Simulation summary

## one F atom on free-standing monolayer h-BN with a single B vacancy
r2SCAN+rVV10 results
remark: not checked against measurements
further energy gain over its best ordinary site (at a site where it displaces an atom of the sheet, at coarser settings): 1.27 eV

## atomic nitrogen (one atom) on free-standing pristine ML 1H-MoS₂
r2SCAN+rVV10 results
remark: not checked against measurements
further energy gain over its best ordinary site (at a site where it displaces an atom of the sheet, at coarser settings): 1.50 eV